DFT results

| compound | symmetry | case | method | result |
|---|---|---|---|---|
| Bi1 O6 Sr2 V1 | Cmc2_1, no. 36 | - | hybrid DFT (HSE06) | calculated band gap 4.18 eV |
| C3 Ce2 N6(100) surface | C2/m, no. 12 | - | r²SCAN+rVV10 | ionization potential (IP) 3.61 eV |
| Fe6 Ga6 Sc1 | Immm, no. 71 | - | DFT (r2SCAN) | formation energy -0.28 eV atom⁻¹ |
| Bi1 Te3 Y1 | R3m, no. 160 | - | HSE06+D3 | magnetic moment 0.00 μB per atom |
| Cu16Mg8PtGe7Te32 | I-42m | - | r²SCAN+rVV10 | formation energy -0.29 eV atom⁻¹ |
| Ge4 La1 Rh6 | P-6m2, no. 187 | He at an interstitial site | DFT (r2SCAN) | binding energy of a single interstitial He atom -2.81 eV; change in cell volume induced by one extra helium atom 6.8 Å^3; M_tot(host cell + one He atom) − M_tot(host cell) 0.00 μ_B |
| Ni4 O8 Sr1(0001) surface | R-3m, no. 166 | - | r²SCAN+U | ionization potential (IP) 2.63 eV |
| Br6 Ca2 Sn1 | R-3m, no. 166 | - | r²SCAN+rVV10 | magnetic moment 0.00 μB per atom |
| Ni3P-type Ta3Ge(110) surface | - | - | RPBE | energy of oxygen adsorption with the revised Perdew–Burke–Ernzerhof (RPBE) functional -2.217 eV |
| Ag2 Hg1 S1 Sn1 Te3 | Cm, no. 8 | - | HSE06 with spin-orbit coupling | conduction-band-edge spin splitting calculated with HSE06 68 meV; linear-in-k spin-splitting parameter of the conduction band edge from HSE06 1.95 eV Å; Rashba-like share of the spin pattern at the bottom of the conduction band (HSE06 hybrid functional) 92 %; uniaxial spin fraction at the CB edge (HSE06) 69 %; overall proportion of CBM spin polarization along one axis from HSE06 66 %; valley splitting at the valence band maximum (HSE06) 0.000 meV |
| Al7 Zn5(0001) surface | P-3m1, no. 164 | - | DFT (r2SCAN) | surface formation energy 0.74 J m-2 |
| Gd2 I2 Si1 | R-3m, no. 166 | - | DFT (r2SCAN) | largest local moment 7.06 μ_B; saturation magnetic polarisation Js 0.00 T; energy of the lowest non-ferromagnetic order relative to the ferromagnetic state -14 meV per magnetic atom |